First-principles data

crystal, case, theory, remark, result
aqueous-phase breaking of the Si-H bond of SiF3-H by the F⁻ ion, "3 further explicit waters, etchant at 1 mol/L, an alternative to the lowest path found, associative path", DLPNO-CCSD(T)/CBS//B3LYP-D4 plus ωB97M-V/SMD solvation, "this method missed its lab check; rough, as a constrained structure stands in for a saddle", Gibbs energy barrier at 25 °C (largest rise from the reactants or any minimum reached first) 91.9 kJ/mol
Si-C cleavage by HF(aq) in Si(OH)F2-CH2SiH3 (cluster model for SiC or SiCO), "3 further explicit waters, etchant at 1 mol/L, an alternative to the lowest path found, associative path", PBE0-D3(BJ)/SMD//B3LYP-D4, this method missed its lab check, Gibbs energy barrier at 25 °C (largest rise from the reactants or any minimum reached first) 145.0 kJ/mol
H3PO4-mediated Al–O bond scission in [Al(OH)3–OSi(OH)3]⁻ (Al silicate cluster model) in water, "3 further explicit waters, etchant at 1 mol/L, an alternative to the lowest path found, a path on which the metal first binds the new group", r2SCAN-D4/SMD//B3LYP-D4, "this method missed its lab check; the metal has fewer neighbors than in many solids, so may react far more easily than its film; the metal may hold too few waters; ωB97M-V's barriers on metals are below measured ones; forms with a further bridge, which can be much lower, were left out", Gibbs energy barrier at 25 °C (largest rise from the reactants or any minimum reached first) 44.0 kJ/mol
aqueous-phase scission of the zirconium–oxygen bond in Zr(OH)2F-OZr(OH)3 (a molecular model for ZrO2) by the F⁻ ion, "3 further explicit waters, etchant at 1 mol/L, a path on which the metal first binds the new group", LC-ωPBE-D3(BJ)/SMD//B3LYP-D4, "this method missed its lab check; the metal has fewer neighbors than in many solids, so may react far more easily than its film; the metal may hold too few waters; ωB97M-V's barriers on metals are below measured ones; forms with a further bridge, which can be much lower, were left out", "Gibbs energy barrier at 25 °C (largest rise from the reactants or any minimum reached first) 57.5 kJ/mol; log10 of the Eyring rate per bond in s⁻¹ (25 °C, 1 mol/L of etchant) 2.7"
the aqueous cleavage of the Al-O bond of Al(OH)2(H2O)-OSi(OH)3 (a cluster model of a silicate of Al) by H2O2 (keeping its O-O bond), "3 further explicit waters, etchant at 1 mol/L, a path on which the metal first binds the new group", PBE0-D3(BJ)/SMD//B3LYP-D4, "this method missed its lab check; the metal has fewer neighbors than in many solids, so may react far more easily than its film; the metal may hold too few waters; ωB97M-V's barriers on metals are below measured ones; forms with a further bridge, which can be much lower, were left out", "Gibbs energy barrier at 25 °C (largest rise from the reactants or any minimum reached first) 65.8 kJ/mol; log10 of the Eyring rate per bond in s⁻¹ (25 °C, 1 mol/L of etchant) 1.3"
combined attack of HF(aq) and H3O⁺(aq) that cleaves the Si–N bond in silicon nitride modeled as the cluster Si(NHSiH3)(NH2)2-NHSiH3, "3 further explicit waters, etchant at 1 mol/L, its parts already together, associative path", ωB97M-V/SMD//B3LYP-D4, "this method missed its lab check; probably overstates the barrier, as another protonated group would leave first; ωB97M-V's Si-N barriers are far below those from measured etch rates", "Gibbs energy barrier at 25 °C (largest rise from the reactants or any minimum reached first) 54.4 kJ/mol; log10 of the Eyring rate per bond in s⁻¹ (25 °C, 1 mol/L of preassociated etchant) 3.3"
Si–Si cleavage step in silicon wet etching by aqueous HF/acetic acid (cluster model SiH2(SiH3)-SiH3), "3 further explicit waters, etchant at 1 mol/L, its parts already together, associative path", LC-ωPBE-D3(BJ)/SMD//B3LYP-D4, this method missed its lab check, "Gibbs energy barrier at 25 °C (largest rise from the reactants or any minimum reached first) 113.3 kJ/mol; log10 of the Eyring rate per bond in s⁻¹ (25 °C, 1 mol/L of preassociated etchant) -7.1"
the aqueous cleavage of the Si-N bond of Si(NH2)2F-NHSiH3 (a cluster model of silicon nitride) by acid hydrolysis with H3O⁺, "4 further explicit waters, etchant at 1 mol/L, associative path", ωB97M-V/C-PCM//B3LYP-D4, "this method missed its lab check; probably overstates the barrier, as another protonated group would leave first; ωB97M-V's Si-N barriers are far below those from measured etch rates", "Gibbs energy barrier at 25 °C (largest rise from the reactants or any minimum reached first) 27.0 kJ/mol; log10 of the Eyring rate per bond in s⁻¹ (25 °C, 1 mol/L of etchant) 8.1"
the aqueous cleavage of the Si-N bond of Si(NHSiH3)(OSiH3)(OH)-NHSiH3 (a cluster model of silicon oxynitride) by acid hydrolysis with H3O⁺, "3 further explicit waters, etchant at 1 mol/L, associative path", ωB97M-V/SMD//B3LYP-D4, this method missed its lab check; ωB97M-V's Si-N barriers are far below those from measured etch rates, "Gibbs energy barrier at 25 °C (largest rise from the reactants or any minimum reached first) 51.1 kJ/mol; log10 of the Eyring rate per bond in s⁻¹ (25 °C, 1 mol/L of etchant) 3.8; log10 of the second-order Eyring rate constant per bond in L mol⁻¹ s⁻¹ (25 °C, dilute limit) 3.8"
aqueous oxidation of the Si-B bond of Si(OH)3-BH3⁻ (a cluster model of boron-doped silicon) by peracetic acid, "3 further explicit waters, etchant at 1 mol/L, one-step oxidation", r2SCAN-D4/SMD//B3LYP-D4, this method missed its lab check, "Gibbs energy barrier at 25 °C (largest rise from the reactants or any minimum reached first) 46.7 kJ/mol; log10 of the Eyring rate per bond in s⁻¹ (25 °C, 1 mol/L of etchant) 4.6"
the aqueous cleavage of the Si-O bond of Si(OH)2F-OSiH3 (a cluster model of SiO2) by HF2⁻ with NH4⁺, "3 further explicit waters, etchant at 1 mol/L, its parts already together, associative path", LC-ωPBE-D3(BJ)/SMD//B3LYP-D4, this method missed its lab check, "Gibbs energy barrier at 25 °C (largest rise from the reactants or any minimum reached first) 47.4 kJ/mol; log10 of the Eyring rate per bond in s⁻¹ (25 °C, 1 mol/L of preassociated etchant) 4.5"
"Si-C bond breaking by acid hydrolysis (H3O⁺, aqueous) in the Si(NH2)3-CH2SiH3 cluster model of SiCN", "3 further explicit waters, etchant at 1 mol/L, associative path", PBE0-D3(BJ)/SMD//B3LYP-D4, "this method missed its lab check; probably overstates the barrier, as another protonated group would leave first", "Gibbs energy barrier at 25 °C (largest rise from the reactants or any minimum reached first) 134.3 kJ/mol; log10 of the Eyring rate per bond in s⁻¹ (25 °C, 1 mol/L of etchant) -10.7"
aqueous-phase Ge–Ge cleavage reaction of GeF3-GeH3 (a cluster model for Ge) with HF, "3 further explicit waters, etchant at 1 mol/L, associative path", ωB97M-V/SMD//B3LYP-D4, this method missed its lab check; ωB97M-V's barriers for Ge and SiGe are far above those from measured etch rates, "Gibbs energy barrier at 25 °C (largest rise from the reactants or any minimum reached first) 185.6 kJ/mol; log10 of the Eyring rate per bond in s⁻¹ (25 °C, 1 mol/L of etchant) -19.7; log10 of the second-order Eyring rate constant per bond in L mol⁻¹ s⁻¹ (25 °C, dilute limit) -19.7"
aqueous cleavage of the Si-Si bond of SiH(OH)-SiH2 in the ring SiH(OH)(SiH2)4 (a cluster model of amorphous silicon) by water, "3 further explicit waters, in pure water, an alternative to the lowest path found, associative path", r2SCAN-D4/SMD//B3LYP-D4, this method missed its lab check, Gibbs energy barrier at 25 °C (largest rise from the reactants or any minimum reached first) 84.0 kJ/mol
the aqueous cleavage of the Si-As bond of SiH2(OH)-AsH2 (a cluster model of arsenic-doped silicon) by F⁻, "3 further explicit waters, etchant at 1 mol/L, associative path", r2SCAN-D4/SMD//B3LYP-D4, this method missed its lab check, "Gibbs energy barrier at 25 °C (largest rise from the reactants or any minimum reached first) 39.2 kJ/mol; log10 of the Eyring rate per bond in s⁻¹ (25 °C, 1 mol/L of etchant) 5.9"
the aqueous cleavage of the Ge-Si bond of Ge(SiH3)(OH)2-SiH3 (a cluster model of SiGe) by HF2⁻, "2 further explicit waters, etchant at 1 mol/L, associative path", ωB97M-V/C-PCM//B3LYP-D4, this method missed its lab check; ωB97M-V's barriers for Ge and SiGe are far above those from measured etch rates, "Gibbs energy barrier at 25 °C (largest rise from the reactants or any minimum reached first) 129.2 kJ/mol; log10 of the Eyring rate per bond in s⁻¹ (25 °C, 1 mol/L of etchant) -9.8"
aqueous oxidation of the Si-Sb bond of SiH2(OH)-SbH2 (a cluster model of antimony-doped silicon) by HO2⁻, "3 further explicit waters, etchant at 1 mol/L, multistep oxidation", DLPNO-CCSD(T)/CBS//B3LYP-D4 plus ωB97M-V/SMD solvation, this method missed its lab check, "Gibbs energy barrier at 25 °C (largest rise from the reactants or any minimum reached first) 36.6 kJ/mol; log10 of the Eyring rate per bond in s⁻¹ (25 °C, 1 mol/L of etchant) 6.4"
"the aqueous cleavage of the Si-C bond of Si(OH)3-C≡CH (a cluster model of a low-k film, as made or after a plasma) by F⁻", "3 further explicit waters, etchant at 1 mol/L, an alternative to the lowest path found, associative path", PBE0-D3(BJ)/SMD//B3LYP-D4, this method missed its lab check, Gibbs energy barrier at 25 °C (largest rise from the reactants or any minimum reached first) 58.7 kJ/mol
"aqueous cleavage of the Zn-O bond of Zn(OH)(H2O)2-OZn(OH)(H2O)2 (a cluster model of an oxide of In, Ga, Zn or Sn, such as IGZO or ITO) by HF with H3O⁺", "3 further explicit waters, etchant at 1 mol/L, its parts already together, a path on which the metal first binds the new group", PBE0-D3(BJ)/SMD//B3LYP-D4, "this method missed its lab check; the metal has fewer neighbors than in many solids, so may react far more easily than its film; the metal may hold too few waters; ωB97M-V's barriers on metals are below measured ones; forms with a further bridge, which can be much lower, were left out", "Gibbs energy barrier at 25 °C (largest rise from the reactants or any minimum reached first) 30.2 kJ/mol; log10 of the Eyring rate per bond in s⁻¹ (25 °C, 1 mol/L of preassociated etchant) 7.5"
the aqueous cleavage of the Si-N bond of Si(OH)2-NH in the ring Si(OH)2NH(SiH2NH)2 (a cluster model of silicon nitride) by HF2⁻, "3 further explicit waters, etchant at 1 mol/L, associative path", ωB97M-V/SMD//B3LYP-D4, this method missed its lab check; ωB97M-V's Si-N barriers are far below those from measured etch rates, "Gibbs energy barrier at 25 °C (largest rise from the reactants or any minimum reached first) 57.5 kJ/mol; log10 of the Eyring rate per bond in s⁻¹ (25 °C, 1 mol/L of etchant) 2.7; log10 of the second-order Eyring rate constant per bond in L mol⁻¹ s⁻¹ (25 °C, dilute limit) 2.7"
HO2⁻-induced Si–O scission in Si(OH)3-OSiH3 (a cluster mimicking SiO2) in aqueous medium via a pathway that preserves the reagent's O–O bond, "3 further explicit waters, etchant at 1 mol/L, associative path", ωB97M-V/SMD//B3LYP-D4, this method missed its lab check, "Gibbs energy barrier at 25 °C (largest rise from the reactants or any minimum reached first) 66.1 kJ/mol; log10 of the Eyring rate per bond in s⁻¹ (25 °C, 1 mol/L of etchant) 1.2; log10 of the second-order Eyring rate constant per bond in L mol⁻¹ s⁻¹ (25 °C, dilute limit) 4.4"
the aqueous cleavage of the Si-N bond of Si(NHSiH3)(NH2)2-NHSiH3 (a cluster model of silicon nitride) by OH⁻, "3 further explicit waters, etchant at 1 mol/L, an alternative to the lowest path found, associative path", ωB97M-V/SMD//B3LYP-D4, this method missed its lab check; ωB97M-V's Si-N barriers are far below those from measured etch rates, Gibbs energy barrier at 25 °C (largest rise from the reactants or any minimum reached first) 61.7 kJ/mol
In-O bond-breaking reaction in aqueous etching of In silicate by the F⁻ ion (cluster model In(OH)2(H2O)-OSi(OH)3), "3 further explicit waters, etchant at 1 mol/L, a path on which the metal first binds the new group", PBE0-D3(BJ)/SMD//B3LYP-D4, "this method missed its lab check; the metal has fewer neighbors than in many solids, so may react far more easily than its film; the metal may hold too few waters; ωB97M-V's barriers on metals are below measured ones; forms with a further bridge, which can be much lower, were left out", "Gibbs energy barrier at 25 °C (largest rise from the reactants or any minimum reached first) 28.6 kJ/mol; log10 of the Eyring rate per bond in s⁻¹ (25 °C, 1 mol/L of etchant) 7.8"
combined attack of HF(aq) and H3O⁺(aq) that cleaves the Si–N bond in silicon nitride modeled as the cluster Si(NHSiH3)(NH2)2-NH2, "3 further explicit waters, etchant at 1 mol/L, its parts already together, an alternative to the lowest path found, associative path", ωB97M-V/C-PCM//B3LYP-D4, this method missed its lab check; ωB97M-V's Si-N barriers are far below those from measured etch rates, Gibbs energy barrier at 25 °C (largest rise from the reactants or any minimum reached first) 31.8 kJ/mol
H3O⁺-promoted hydrolysis of the Si–N bond of the Si3N4 model cluster Si(NHSiH3)3-NH2 in water, "3 further explicit waters, etchant at 1 mol/L, associative path", PBE0-D3(BJ)/SMD//B3LYP-D4, this method missed its lab check; ωB97M-V's Si-N barriers are far below those from measured etch rates, "Gibbs energy barrier at 25 °C (largest rise from the reactants or any minimum reached first) 37.4 kJ/mol; log10 of the Eyring rate per bond in s⁻¹ (25 °C, 1 mol/L of etchant) 6.2"
Si-Sn bond breaking by HF2⁻(aq) in SiGeSn modeled as a SiH3-SnH3 cluster, "3 further explicit waters, etchant at 1 mol/L, associative path", ωB97M-V/C-PCM//B3LYP-D4, this method missed its lab check, "Gibbs energy barrier at 25 °C (largest rise from the reactants or any minimum reached first) 53.3 kJ/mol; log10 of the Eyring rate per bond in s⁻¹ (25 °C, 1 mol/L of etchant) 3.5"
"reaction Ge(SiH3)F2-H + F⁻ (Ge-H cleavage, aqueous, SiGe cluster model)", "3 further explicit waters, etchant at 1 mol/L, an alternative to the lowest path found, associative path", r2SCAN-D4/SMD//B3LYP-D4, "this method missed its lab check; rough, as a constrained structure stands in for a saddle; ωB97M-V's barriers for Ge and SiGe are far above those from measured etch rates", Gibbs energy barrier at 25 °C (largest rise from the reactants or any minimum reached first) 108.9 kJ/mol
Si–O bond cleavage by HF in the low-k organosilicate cluster model Si(CH3)2F-OSiH3 in aqueous solution, "3 further explicit waters, etchant at 1 mol/L, associative path", LC-ωPBE-D3(BJ)/SMD//B3LYP-D4, this method missed its lab check, "Gibbs energy barrier at 25 °C (largest rise from the reactants or any minimum reached first) 71.7 kJ/mol; log10 of the Eyring rate per bond in s⁻¹ (25 °C, 1 mol/L of etchant) 0.2"
oxidation of the Si–Si bond in the silicon cluster model Si(OH)3-SiH3 by HO2⁻ in aqueous solution, "6 further explicit waters, etchant at 1 mol/L, multistep oxidation", PBE0-D3(BJ)/SMD//B3LYP-D4, this method missed its lab check, "Gibbs energy barrier at 25 °C (largest rise from the reactants or any minimum reached first) 41.7 kJ/mol; log10 of the Eyring rate per bond in s⁻¹ (25 °C, 1 mol/L of etchant) 5.5"
aqueous oxidation of the Ge-Ge bond of GeH(GeH3)(SiH3)-GeH3 (a cluster model of SiGe) by HO2⁻, "3 further explicit waters, etchant at 1 mol/L, one-step oxidation", PBE0-D3(BJ)/SMD//B3LYP-D4, this method missed its lab check; ωB97M-V's barriers for Ge and SiGe are far above those from measured etch rates, "Gibbs energy barrier at 25 °C (largest rise from the reactants or any minimum reached first) 110.0 kJ/mol; log10 of the Eyring rate per bond in s⁻¹ (25 °C, 1 mol/L of etchant) -6.5"
aqueous cleavage of the Si-N bond of Si(NH2)2(OH)-NHSiH3 (a cluster model of silicon nitride) by NH2OH (by its O), "3 further explicit waters, etchant at 1 mol/L, an alternative to the lowest path found, associative path", PBE0-D3(BJ)/SMD//B3LYP-D4, this method missed its lab check; ωB97M-V's Si-N barriers are far below those from measured etch rates, Gibbs energy barrier at 25 °C (largest rise from the reactants or any minimum reached first) 62.6 kJ/mol
Si–H bond cleavage in Si(OH)3-H by H2O in aqueous solution, "3 further explicit waters, in pure water, associative path", LC-ωPBE-D3(BJ)/SMD//B3LYP-D4, this method missed its lab check, "Gibbs energy barrier at 25 °C (largest rise from the reactants or any minimum reached first) 105.9 kJ/mol; log10 of the Eyring rate per bond in s⁻¹ (25 °C, in pure water) -5.8"